Within HSE06 hybrid DFT, BiGaTe (Pnma) is found to have a theoretical band gap of 1.03 eV. Within r2SCAN0, SrCa24Mg7O32 (#69) is found to have a theoretical band gap of 6.71 eV. Within HSE06 hybrid DFT, Cu2P7 (#12) is found to have a theoretical band gap of 1.28 eV. Within HSE06+D3, Sb3PSe6 (P21/m) is found to have a theoretical band gap of 0.18 eV. monoclinic ferric arsenate was studied in HSE06 hybrid DFT, where its theoretical band gap equals 4.13 eV. Within HSE06 hybrid DFT, Er3NiGaS7 (P63) (remark: 4f levels left out) is found to have a theoretical band gap of 2.78 eV. Li2MgTiO4 (#121) was studied in HSE06 hybrid DFT, where its theoretical band gap equals 6.64 eV. Within HSE06 hybrid DFT, pyrochlore potassium niobate is found to have a theoretical band gap of 4.64 eV. BaAg2O2 (#141) was studied in HSEsol, where its theoretical band gap equals 3.11 eV. Within HSE06+D3, MgZn2N2 (P-3m1) is found to have a theoretical band gap of 1.68 eV. Within HSE06 hybrid DFT, La2MgGeO6 (#148) is found to have a theoretical band gap of 6.12 eV. SrBi6V4O20 (#2) was studied in r2SCAN+U, where its theoretical band gap equals 3.18 eV.